BaFe2PAs in I4mm, no. 107 (-1.5% [100] uniaxial strain) was studied in WC, where its calculated E_gap equals 0.0 eV.
Within WC, NaBC in P63/mmc, no. 194 (biaxially strained by +1.5% in the (0001) plane) is found to have a calculated E_gap of 1.1 eV.
Within GGA-PBEsol, NaAgGa2S4 in I-42m is found to have a Hill shear modulus of 17.31 GPa, a VRH-averaged elastic modulus E of 47.18 GPa, an elastic stiffness constant C11 of 67.15 GPa, an elastic stiffness constant C12 of 53.64 GPa and an elastic stiffness constant C13 of 45.51 GPa.
BiSbSSe2 in Cm, no. 8 was studied in HSEsol, where its calculated E_gap equals 0.7 eV.